Simulation summary

| Compound | Space group | Functional | Result |
|---|---|---|---|
| orthorhombic BaSc₈Sn₂Te₈ | Pmma | r²SCAN | magnetic moment per atom 0.00 μ_B/atom |
| triclinic C₁₂As₄N₁₂BrF₃₁ | P1 | HSE06+D3 | cell volume per atom 14.0 A^3/atom |
| KNaSi2 | I41/acd | DD-r²SCANH | computed band gap 1.62 eV |
| tetragonal Ba₃HfO₅ | I4/mcm | HSE06 | computed minimum direct band gap 4.21 eV |